Calculated properties

According to r²SCAN, hexagonal NiZr2SiP (space group P63/mmc) has a permittivity at 633 nm (ε1) of 4.2 and a permittivity at 633 nm (ε2) of 17.
At the r²SCAN level, tetragonal Ni3NbCa2As4 (space group P-4m2) shows a permittivity at 633 nm (ε1) of 4.0 and a permittivity at 633 nm (ε2) of 15.